tetragonal AlBP2 (P-4m2, #115) / PBEsol (remark: without LO-TO splitting) / highest optical phonon frequency at Γ 666 cm-1
tetragonal VTi2CN2 (I4mm, #107) / SevenNet-l3i5 (machine-learned potential) / heat of formation -1.26 eV/atom
WMoC (R3m) / SevenNet-l3i5 (machine-learned potential) / elastic stiffness constant C44 79.94 GPa / Hill-averaged Poisson ratio 0.355 / vL (polycrystal) 5.201 km s⁻¹ / transverse elastic wave velocity in the polycrystal 2.465 km s⁻¹ / elastic Debye temperature θD 353.3 K
cubic AlSc3C (Pm-3m, #221), cell parameters taken from Ti3AlC / PBEsol (remark: doubtful) / DOS near EF (about ±0.2 eV) 0.265 states/eV per atom